Calculated properties

MACE-MPA-0 (machine-learned potential) gives PbB2GeO6 (R-3) a volume of 11.4 Å³/atom.